Simulation summary

formula & space group & method & result \\
\hline
tetragonal Cs2SrBr2Cl2 & I4/mmm & r2SCAN+rVV10 shifted to the HSE06 gap & RI at 589 nm (polarization ⊥ c) 1.65; RI at 589 nm (along c) 1.66 \\
hexagonal RaMnS3 & P6_3/mmc & r2SCAN & density-of-states mass of conduction electrons 0.79 mₑ; effective density of states for electrons at room temperature 1.8e+19 cm^-3; energy separation to the next conduction band of the same spin 0.16 eV; hole mass 0.88 mₑ; hole DOS mass mdh 0.88 mₑ; effective density of states at the valence band edge at room temperature 2.1e+19 cm^-3 \\
orthorhombic Ca5Ga2Sb6 & Pbam & r2SCAN+rVV10 & occupied Sb 5p band centre relative to the VBM -2.36 eV \\
orthorhombic Gd5Y3O12 & I2_12_12_1 & r2SCAN & average Bader charge of Gd 2.12 e; average Bader charge of Y 2.22 e; average Bader charge of O -1.44 e \\
triclinic Cs2Sb4O7 & P-1 & r2SCAN & average Bader charge of Cs 0.86 e; average Bader charge of Sb 1.86 e; average Bader charge of O -1.31 e \\
monoclinic CsAuI2Cl2 & P2_1/c & r2SCAN+rVV10 & average volume per atom 40.7 Å³ per atom \\
tetragonal IrZn2Al & I4/mmm & r2SCAN & electronic density of states N(EF) with SO coupling 0.23 per eV per atom; cohesive energy per atom with spin-orbit coupling (SOC) 3.67 eV/atom \\
cubic Ca3LaAu4 & Im-3m & r2SCAN & real part ε1 of the complex permittivity for 633 nm light -9.1; ε2 at 633 nm 9.2 \\
tetragonal CaNi4In2 & I4/mcm & r2SCAN & interband contribution to ε2 at 3 eV 10; interband contribution to ε2 at 5 eV 5.7 \\
orthorhombic MgRuGa & Amm2 & r2SCAN & 4d-projected electron count per Ru site in the occupied bands 7.8; band center ε_4d − EF of occupied Ru states -2.05 eV; 4s-projected electron count per Ga site in the occupied bands 1.2; band center ε_4s − EF of occupied Ga states -7.25 eV; 4p-projected electron count per Ga site in the occupied bands 2.5; band center ε_4p − EF of occupied Ga states -3.55 eV \\
SnCl2F2 & P-1 & r2SCAN+rVV10 shifted to the HSE06 gap & static refractive index n(0) 1.65; ε∞ 2.73; real refractive index (589 nm) 1.68; birefringence in the long-wavelength limit 0.181; Δn at 589 nm 0.201; V-number 35 \\
Li2PaTiSe4 & P2/m & r2SCAN & E_form -1.49 eV/atom \\
tetragonal VMo2Si & P4_2/mmc & r2SCAN & intraband plasma frequency 4.52 eV; Fermi-surface rms average of vF 4.75 ×10⁵ m/s; product of resistivity and mean free path 11.8 ×10⁻¹⁶ Ω m²; lowest plasma frequency ωp 4.21 eV; maximum plasma energy ħω_p 4.67 eV; ρλ product along the best axis 11.1 ×10⁻¹⁶ Ω m² \\
tetragonal YCoRuGa2 & I-4m2 & r2SCAN & unscreened intraband plasma energy 2.28 eV; smallest principal value of unscreened ħω_p 1.72 eV; lowest volume plasmon energy Ep 14.39 eV; plasmonic quality factor −ε1/ε2 at 633 nm 0.07; solar-weighted absorptance of an optically thick sample 45 %; fraction of daylight transmitted by a 10-nm-thick film 28 % \\
orthorhombic La2Pt3P & Fmmm & r2SCAN & 5d-projected electron count per La site in the occupied bands 2.0; band center ε_5d − EF of occupied La states -3.14 eV; 4f-projected electron count per La site in the occupied bands 0.2; band center ε_4f − EF of occupied La states -2.37 eV; 5d-projected electron count per Pt site in the occupied bands 8.9; band center ε_5d − EF of occupied Pt states -3.56 eV \\
orthorhombic PdPtZn3 & Cmcm & r2SCAN & colour parameter L* 83; CIELAB a* 0.00; CIE 1976 b* coordinate 7; metric chroma C*ab 7 \\